First-principles data

crystal & space group & case & theory & remark & result \\
\hline
platinum dialuminide & Fm-3m & N_i, with one platinum atom dislodged from its original site & RPBE + defect scattering theory & not checked against measurements; less reliable, as a host atom has left its site & residual resistivity in the dilute limit 18.3 μΩ cm per at.% \\
clean Si0.5Ge0.5(100) p(2×2) with asymmetric dimers & - & etch step (*Ge)2(*SiCl)GeCl → (*Ge)2GeCl2 + *Si (Cl moving from its neighbour; once the site has reacted with 1 Cl2), periodic slab with a lateral area of 1.22 nm² & HSE06-D3(BJ)//r2SCAN+rVV10 & r2SCAN+rVV10 missed its lab check on barriers; one random arrangement of the alloy; other bonds change too; the product isn't quite the equation's & reverse barrier 1.70 eV \\
amorphous InGaZnO_x (In/Ga/Zn molar ratio 5/1/6) & - & In atom (bonded to 6 O; 3.04 Å from the defect) at interstitial H (charge -1; as a hydroxyl; nearest metals Zn at 2.3 Å, In at 2.5 Å, Ga at 2.8 Å, In at 3.0 Å and Zn at 3.2 Å) & HSE06 on r2SCAN geometries & such values missed their lab check, which had only other elements; a learned potential made the glass; it may ionize in a larger cell; metals trap two of the electrons, and in HSE06 such forms are almost never as stable as charge +1; includes a lasting rearrangement of the glass & quadrupole coupling C_Q of ¹¹⁵In 106 MHz \\
amorphous InGaZnO_x (In/Ga/Zn molar ratio 2/1/2) & - & O atom (bonded to 1 In, 2 Ga and 1 Zn; 2.57 Å from the defect) at an O vacancy holding two H (charge +2; as one H on metal and a hydroxyl; the missing O was bonded to 2 In and 1 Zn; nearest metals In at 1.8 Å, Zn at 2.5 Å, Zn at 2.7 Å, In at 2.8 Å and Zn at 3.2 Å) & HSE06 on r2SCAN geometries & such values missed their lab check; a learned potential made the glass; the structure isn't a minimum in HSE06; includes a lasting rearrangement of the glass & quadrupole coupling C_Q of ¹⁷O 1.99 MHz \\
wurtzite GaN & P63mc & Mn on Ga's site next to a vacancy of Ga, charge +1, spin 2, about C1 symmetry, nucleus: N with 3 Ga at 1.93 Å, 5.13 Å from the atom with the most spin & HSE06 & a state with opposed spins is lower; the ground state is unsure & net p spin on the atom (in its PAW sphere) 0.529 electrons \\
β-silicon nitride & P63/m & Ge_Si–Ge_Si center, charge -1, spin 1/2, about C1 symmetry, nucleus: Si with 4 N at 1.73 to 1.74 Å, 4.51 Å from the atom with the most spin & PBEsol on HSE06 geometries & this charge is never the stable one & net spin on the atom (in its Voronoi cell) 0.006 electrons \\
clean W(110) surface & - & band of the skeletal bend at C bonded to O and three W (mixed with the W-C stretch of C bonded to O and three W; skeletal bend at W bonded to C, O and 10 W; one mode per cell) at the reacting site after the step Ru(dmbd)(CO)3 → Ru(dmbd)(CO)2* + CO* (dmbd = 2,3-dimethylbutadiene), lateral cell size 1.1 nm² & r2SCAN+rVV10 & the product may have lower forms & share of the named motion in the band 45 % \\
yttrium-doped HfO2, antipolar orthorhombic phase (Pbca), 6.25% of cation sites doped, 1.56% of oxygen sites vacant as compensation & - & coherent with the (111) plane of the polar phase at +3% biaxial strain, in its own most stable orientation, one SQS supercell (Hf30Y2O63) & PBEsol & not checked against measurements & energy relative to the polar Pca21 film -2.5 meV per formula unit \\